Calculated properties

Na3InF6 (Fm-3m, no. 225) (at 10 GPa) was studied in LDA, where its calculated bandgap energy equals 5.12 eV.
Within r²SCAN+D3(BJ), GaBNP (P-6m2, no. 187) is found to have a calculated bandgap energy of 1.06 eV.
rhombohedral AlF3 was studied in r2SCAN, where its calculated bandgap energy equals 9.10 eV. In the lab, it shows a band gap of 11.0 eV (approximate value).
thortveitite-type Sc2Si2O7 (biaxially strained by +1% in the (001) plane) was studied in PBEsol, where its calculated bandgap energy equals 4.36 eV.
Within HSE06@PBE, gamma-Si3N4 ([001]–[110] shear strain: +1.8%) is found to have a calculated bandgap energy of 4.48 eV. Measurements on unstrained Si3N4 (γ, spinel, Fd-3m) find a band gap of 5.05 eV.
BaLiAgGeSe4 (I-4, no. 82) (ε_[001] = +1%, uniaxial) was studied in HSE06@PBE, where its calculated bandgap energy equals 1.51 eV.
Within PBE, cubic CsPbF3 is found to have a calculated bandgap energy of 2.44 eV.
zinc-blende GaP (F-43m) (on the lattice of AlP) was studied in PBE, where its calculated bandgap energy equals 1.58 eV. As measured, unstrained GaP (zincblende, F-43m) has a band gap of 2.27 eV (300 K).
WMo3S7Te (P3m1, no. 156) (biaxially strained by -2% in the (0001) plane) was studied in LDA, where its calculated bandgap energy equals 0.40 eV.
Within r2SCAN, ordered Hf0.5Zr0.5O2 (Pc, no. 7) (+1% biaxial strain parallel to (010), zero out-of-plane strain) is found to have a calculated bandgap energy of 4.36 eV.
CrMoNi6 (Pmm2, no. 25) was studied in SCAN, where its calculated bandgap energy equals 0.00 eV.
A free-standing 2D crystal of Sn3S4Se2 (-0.75% in-plane uniaxial strain perpendicular to the shortest lattice vector) was studied in PBE+D3(BJ), where its calculated bandgap energy equals 0.98 eV.
Within PBE0@PBE, Mg2LaTe3F (P-6m2, no. 187) (+2.4% biaxial strain parallel to (0001), zero out-of-plane strain) is found to have a calculated bandgap energy of 3.33 eV.
InGa2ScN4 (P3m1, no. 156) (ε_[0001] = +1%, uniaxial) was studied in PBEsol, where its calculated bandgap energy equals 1.07 eV.
Within PBE, CrGaO3 (R32) (+2.25% biaxial strain in the (0001) plane) is found to have a calculated bandgap energy of 2.04 eV.
WCrO6 (P6/mmm, no. 191) (at the lattice parameters of WMoO6) was studied in LDA (remark: doubtful), where its calculated bandgap energy equals 0.00 eV.
Sr2Mn2O5 (P4/mmm, no. 123) (spin-polarized, FM) was studied in PBE, where its calculated bandgap energy equals 0.00 eV.
Within PBE, SnSi4CGe4 (R3m, no. 160) is found to have a calculated bandgap energy of 0.00 eV.
A free-standing 2D crystal of ordered MoS1.5Se0.5 was studied in HSEsol, where its calculated bandgap energy equals 2.23 eV.
Within r2SCAN, AgGaTe2 (I-42d) is found to have a calculated bandgap energy of 0.74 eV. In experiments on it, the band gap is 1.32 eV (chalcopyrite, 300 K).
La2Ag4InGa (R-3m, no. 166) was studied in PBE, where its calculated bandgap energy equals 0.00 eV.
TaNbCN (P4/mmm, no. 123) was studied in WC, where its calculated bandgap energy equals 0.00 eV.
CaSrTi2O6 (P4/mmm, no. 123) was studied in PBE, where its calculated bandgap energy equals 1.93 eV.
ordered In0.5Ga0.5S (R3m, no. 160) (biaxially strained by +1% in the (0001) plane) was studied in r²SCAN+D4, where its calculated bandgap energy equals 1.17 eV.
Pt2NiSi6 (P-3m1, no. 164) was studied in LDA, where its calculated bandgap energy equals 0.00 eV.
Mg2Co3Pt3C2 (P-4m2) was studied in LAK, where its calculated bandgap energy equals 0.00 eV.
Within rev-vdW-DF2, a sheet of AlN (-0.8% biaxial strain in its plane) is found to have a calculated bandgap energy of 2.81 eV.
ordered Sn0.5Ge0.5O2 (P2_12_12, no. 18) was studied in HSE06@PBE, where its calculated bandgap energy equals 2.64 eV.
Within mBJ, Mg4Ge2SnSiN8 (P1, no. 1) is found to have a calculated bandgap energy of 3.71 eV.
ordered Sn0.25Si0.75O2 (C2, no. 5) was studied in r2SCAN, where its calculated bandgap energy equals 4.16 eV.
Within PBEsol+SOC, KIn2CP (P4mm, no. 99) (biaxially strained by -0.75% in the (110) plane) is found to have a calculated bandgap energy of 0.00 eV.
In3P2As (P3m1) (-0.75% biaxial strain in the (0001) plane) was studied in HSE06@PBE, where its calculated bandgap energy equals 1.08 eV.